Simulation summary

PBEsol gives interstitial F at the Σ3 (112)[1-10] symmetric tilt grain boundary in fluorite CoSi2 (GB solute coverage = 0.96 atoms nm⁻²) (remark: not checked against measurements) a segregation energy from the same sort of site in bulk CoSi2 (negative if bound) (most stable site) of -1.44 eV.